Simulation summary

(100) RhCu surface [I41/amd], 11.1 Å thick film; HSE06 (remark: doubtful: it includes the strain energy of another functional's geometry); specific surface energy: 1.92 J/m²
(100) Pb4SnSe5 surface [Immm], 8.6 Å thick film; PBEsol; EA: 3.69 eV
NaHgPO4 [Cmcm], As_O (site 2 of 2), 1 out of 16; r2SCAN+D3(BJ); net μ_spin per cell: 1 μ_B; largest single-site spin moment (m_max): 0.398 μ_B
KLiMgO2 [C2/m], Cd_Li, 1 out of 6; r2SCAN; lattice parameter along the a axis: 11.27 angstrom; lattice parameter b: 3.377 angstrom; lattice constant c: 8.422 angstrom; average distance from the dopant site to its 6 nearest neighbors: 2.399 angstrom; lattice volume change on a per-atom basis: 6.863 %
RhAuIn4 [P4/mmm]; SevenNet-0 (machine-learned potential); formation energy: -0.32 eV per atom
Sr2PtAuAl12 [I4/mmm]; PET-MAD-S 1.6 (machine-learned potential); average volume per atom: 20.2 Å^3/atom
Mn3Ir [Pm-3m], neutral C_i, Mn-rich environment, 32 atoms per supercell; MACE-MPA-0 (machine-learned potential); formation enthalpy: 0.23 eV
TiTa2Mo3 [P4/mmm], neutral V_Ta, supercell of 24 atoms; PBEsol; density of electronic states g(E) within roughly 0.4 eV on either side of the Fermi level: 1.115 states/eV per atom
Co4PdSe8 [I-4m2], neutral Se_Co, supercell of 26 atoms; r2SCAN; average outward relaxation of the first-neighbor shell around the defect: 0.196 angstrom; maximum atomic displacement in the host lattice: 0.224 angstrom
Ge7SbSi16 [C2/m], pair in the close arrangement; PBEsol; defect–defect interaction energy (negative if attractive): 0.208 eV
IrAgCu6 [P4/mmm]; HSE06; density of electronic states g(E) within roughly 0.4 eV on either side of the Fermi level: 0.314 states/eV per atom
RbScCr2O8 [C2/m]; r2SCAN; lattice parameter along the a axis: 9.051 angstrom; lattice parameter b: 5.607 angstrom; lattice constant c: 8.099 angstrom